{"formula": "Ta2LuYO8", "sg": "C2, monoclinic", "case": "F substitutional on O (FO) (site 4 of 4), doped with 12.5% fluorine", "xc": "PBE0@PBE", "computed largest eigenvalue gap in the neighborhood of the Fermi level [eV]": 4.371, "computed HOMO-LUMO energy gap ΔEHL [eV]": 2.035, "total spin magnetic moment of the cell [Bohr magnetons]": 1, "max. atomic spin moment ms [Bohr magnetons]": 0.504}
{"formula": "LiNbO3-type ZnTiO3", "sg": "R3c", "case": "Zr substituting for Ti, 1 in 8", "xc": "HSE06", "computed largest eigenvalue gap in the neighborhood of the Fermi level [eV]": 4.697, "computed HOMO-LUMO energy gap ΔEHL [eV]": 4.697, "expt.": "undoped ZnTiO3 (R-3): band gap = 3.06 eV"}